Calculated properties

[r2SCAN+rVV10] amorphous Sb32Ga18Te50 (remark: a learned potential made the glass): dens. = 5.671 g/cm3, Young's modulus E = 25.8 GPa, average CN = 2.95, average distance between bonded atoms = 2.785 Å, formation energy = -0.113 eV atom⁻¹